Simulation summary

crystal, symmetry, system, theory, remark, result, lab value
Ta2Nb2Ir5, Immm, -, DFT (r2SCAN), -, mass density 17.59 g/cm³; ⟨d_NN⟩ 2.691 Å; average nearest-neighbor distance around Ta (CN = 12) 2.863 Å; average nearest-neighbor distance around Nb (CN = 12) 2.872 Å, -
zirconium monosulfide, P4/nmm, -, DFT (r2SCAN), -, density of states within about 0.4 eV of the Fermi energy 0.569 states/eV per atom, -
Ga4NP2As, Pmm2, "neutral phosphorus antisite on the nitrogen site, 32-atom cell, μ_i = μ_i(pure element)", DFT (PBEsol), -, formation energy E_f -0.9 eV, -
NaFeSO4F, P-1, "hydrogen dopant on an oxygen site (site 4 of 4), substituted fraction x = 1/16", DFT (r2SCAN), -, ΔE_sub 4.1 eV, -
Mg2PtAg3O6, -, "slab cut parallel to the (010) plane, t_film ≈ 14 Å, surface ∥ parent {11-20}_hex, Ba replacing the outermost Mg", DFT (r2SCAN), -, density of states within about 0.2 eV of the Fermi energy 0.555 states/eV per atom, -
TaVO5, P4/n, -, DFT (r2SCAN), -, computed bandgap energy 2.2 eV, -
Zr2Ti2VN5, R3m, "oxygen dopant on a nitrogen site (next to 3 V and 3 Zr), substituted fraction x = 1/20", DFT (PBEsol), -, ΔE_sub -1.9 eV, -
Sr2RuCoSi2, P-4m2, -, PBEsol+DMFT, -, largest local d moment surviving at long times in the paramagnet 0.083 μB; max. d-shell μ_inst 1.376 μB; quasiparticle mass enhancement factor m*/m_b 1.085, -
Ga2SSeTe, Cm, "phosphorus dopant on a sulfur site, substituted fraction x = 1/6", DFT (LDA), doubtful: it includes the strain energy of another functional's geometry, ΔE_sub 1.3 eV, -
(010)-oriented YHOS surface, P21/m, d_slab = 9.7 Å, HISS, -, VBM depth below vacuum 5.9 eV, -
Cd3SbBr3, Pm, -, HSEsol, -, computed widest DOS gap near the Fermi level E_F 1.308 eV; computed HOMO-LUMO energy gap ΔE_HL 1.308 eV, -
HfZr2Rh3, -, "slab cut parallel to the (001) plane, ~15 Å thick, indexed on the ordered crystal's axes", DFT (PBEsol), -, density of states within about 0.2 eV of the Fermi energy 0.557 states/eV per atom, -
CoPd2Ni5, R3m, -, DFT (r2SCAN), doubtful: it includes the strain energy of another functional's geometry, heat of formation 0.1 eV atom⁻¹, -
PdSiGe2P2, P1, -, BEEF-vdW, -, density of states within about 0.4 eV of the Fermi energy 0.169 states/eV per atom, -
PdAgSn4, P4/mmm, -, DFT (r2SCAN), -, a-axis length 4.653 Å; c 6.674 Å, -
stannite Cu2ZnGeTe4, -, -, DFT (r2SCAN), -, a-axis length 6.027 Å; c 12.00 Å, "a = 5.999 Å (reported as stannite, Cu/Zn disorder likely, X-ray diffraction)"
TaWC2, -, "(11-20) film, about 7 Å thick", DFT (PBEsol), -, a-axis length 5.117 Å; b-axis lattice constant 11.39 Å; ⟨d_NN⟩ 2.111 Å; out-of-plane distance between the outermost atoms 5.842 Å, -
Fr2HgF6, Fm-3m, -, hybrid DFT (HSE06), "doubtful: the average over energy may be far from the value at the Fermi level itself, and can even change the other way", density of states within about 0.4 eV of the Fermi energy 0.605 states/eV per atom, -
(101)-oriented CaAg4Zn2 surface, I4/mmm, d_slab = 12.5 Å, DFT (PBEsol), -, γ_surf 1.1 J/m^2, -
(100)-oriented USiSe surface, I4/mmm, d_slab = 7.7 Å, DFT (LDA), -, density of states within about 0.2 eV of the Fermi energy 2.162 states/eV per atom; spin polarization near the Fermi level 76.11 %; largest on-site spin moment 1.866 μB, -
half-Heusler yttrium palladium bismuthide, F-43m, "neutral vacancy on the bismuth sublattice, 24-atom cell, μ_i = μ_i(pure element)", optB88-vdW, doubtful: it includes the strain energy of another functional's geometry, formation energy E_f 3.5 eV, -
TaNb2Mo2W6, Cm, -, DFT (PBEsol), -, density of states within about 0.4 eV of the Fermi energy 0.448 states/eV per atom; enthalpy of mixing ΔH_mix from the C2/m end members TaNb2W8 and TaNb2Mo8 -2.859 meV per atom, -
V2TiMoO8, Immm, -, DFT (r2SCAN), -, density of states within about 0.4 eV of the Fermi energy 0.382 states/eV per atom; spin polarization near the Fermi level 97.51 %; largest on-site spin moment 1.234 μB, -
(001)-oriented Cu2InSn surface, Pmmn, d_slab = 7.1 Å, hybrid DFT (HSE06), -, work function φ 3.8 eV, -